Co3SiH (Pm-3m) by HSE06 => theoretical band gap 0.00 eV
Sr3Sc2O5Br2 (I4/mmm) by HSE06 => theoretical band gap 5.80 eV
Na(H2SeO3)(HSeO3) (Pc) by HSE06 => theoretical band gap 5.31 eV; vs measured: Na(H2SeO3)(HSeO3) (α, P21/c): optical gap = 4.95 eV (single crystal, 293 K, optical absorption edge)
Pt4CuZn3 (I4/mmm) by r2SCAN => theoretical band gap 0.00 eV
K2U2VSe6 (C2/m) by HSE06 => theoretical band gap 1.71 eV
SrNbSbO6 (P-31c) by HSE06 => theoretical band gap 4.42 eV
NaV3O6 (P-1) by HSE06 => theoretical band gap 1.58 eV
InHfF5 (P21/c) by HSE06 => theoretical band gap 4.10 eV
BaEuSi (Pnma) by HSE06 => theoretical band gap 0.14 eV
Ca3Cd3PdO8 (R-3m) by HSE06 => theoretical band gap 3.10 eV
Tl2TiCl4F2 (C2/m) by r²SCAN+rVV10 => theoretical band gap 2.17 eV
LaPt2In7 (I4/mmm) by r2SCAN => theoretical band gap 0.00 eV